Calculated properties

Calculations on the AlTiMo3N6 (10-12) surface (P6322) with DFT-PBEsol yield a work function of 4.14 eV.

Calculations on the (11-20) surface of In2SnSe (R3m) with r2SCAN+rVV10 yield a work function of 4.25 eV.

Calculations on the (0001) surface of Zr2Mn3Ge (P63/mmc) with DFT-r2SCAN yield a work function of 3.63 eV.

Calculations on the YOsAl (0 0 1) surface (Imma) with DFT-r2SCAN yield a work function of 3.22 eV.

With r2SCAN+rVV10, we obtain for the BaAuP (10-12) surface (P63/mmc) a work function of 2.90 eV.

With DFT-PBEsol, we obtain for the Zr2Nb4Mn7 (01-15) surface (R-3m) (without spin polarization) a work function of 4.16 eV.

Calculations on the Ti2W3Pt (0 0 1) surface (P4/mmm) with DFT-r2SCAN yield a work function of 4.13 eV.

Calculations on the HgSn2As2 (0001) surface (P-3m1) with r2SCAN+rVV10 yield a work function of 4.26 eV.

With DFT-r2SCAN, we obtain for the (310) surface of V2MoIn (Fm-3m) a work function of 3.92 eV.

Calculations on the (10-2) surface of Co3NiAlSi3 (P21) (no spin) with DFT-r2SCAN yield a work function of 5.03 eV.

Calculations on the LiSi2B (1 0 1) surface (P42/nmc) with DFT-r2SCAN yield a work function of 3.81 eV.

With DFT-r2SCAN, we obtain for the Y3FeNi (2 0 -1) surface (C2/m) a work function of 2.83 eV.